Simulation summary

| compound | symmetry | functional | DOS at E_F [per eV per atom] |
|---|---|---|---|
| Mg2CuAuAs2 | Pm | DFT (r2SCAN) | 0.028 |
| Y3Co7Zn2 | R-3m | DFT (r2SCAN) | 0.49 |
| Zr6CoZn | I4/mmm | DFT (r2SCAN) | 0.81 |
| TbRu3B2 | P6/mmm | DFT (r2SCAN) | 0.59 |
| Na2USe3 | C2/m | r2SCAN+rVV10 | 0.17 |
| AgTeSe2 | Pmn2_1 | r2SCAN+rVV10 | 0.26 |
| NiVTe5 | Cmcm | r2SCAN+rVV10 | 0.32 |
| Ba2AgAl3 | Cm | DFT (r2SCAN) | 0.59 |
| Nb2VSi2 | P4/mbm | DFT (r2SCAN) | 0.40 |
| Na3Cr2PaSe6 | C2/m | DFT (r2SCAN) | 0.26 |
| MnRh6Zn | P4/mmm | DFT (r2SCAN) | 1.03 |
| La2NiPtSi4 | Amm2 | DFT (r2SCAN) | 0.50 |
| La3Y | Cmmm | DFT (r2SCAN) | 1.49 |
| 1T-MoS2 | - | r2SCAN+rVV10 | 0.36 |
| ZrNi4Ga3 | R-3m | DFT (r2SCAN) | 0.62 |
| Zr2TiIr2 | Immm | DFT (r2SCAN) | 0.92 |
| Ni4PdCu7 | P-1 | DFT (r2SCAN) | 0.69 |
| ordered Zr0.5Ti0.5Cu | Fm-3m | DFT (r2SCAN) | 0.51 |
| Sc4Cu2AgGa | R-3m | DFT (r2SCAN) | 0.67 |
| Td-NbIrTe4 | - | r2SCAN+rVV10 | 0.17 |
| LaPt2Si3 | I4/mmm | DFT (r2SCAN) | 0.58 |
| BaLaCu2Sb2 | P-3m1 | r2SCAN+rVV10 | 0.50 |
| Rh2Au3Zn4 | P-3m1 | DFT (r2SCAN) | 0.23 |
| Sc6ZrIn5 | Immm | DFT (r2SCAN) | 0.76 |